{"formula": "K₂P₂O₅F₂", "sg": "C2/c", "xc": "r2SCAN", "pressure coefficient of the band gap dE_g/dP [meV/GPa]": 136, "calculated dE_g/d ln V [eV]": -2.39, "calculated change in the smallest direct energy gap per unit volumetric strain [eV]": -2.93, "bulk modulus B [GPa]": 17.5}
{"formula": "Ti3C2S", "sg": "P63/mmc", "xc": "r2SCAN", "orbital-resolved DOS at EF for Ti 3d (eV⁻¹ per Ti atom)": 0.39, "orbital-resolved DOS at EF for C 2p (eV⁻¹ per C atom)": 0.025, "orbital-resolved DOS at EF for S 3p (eV⁻¹ per S atom)": 0.024}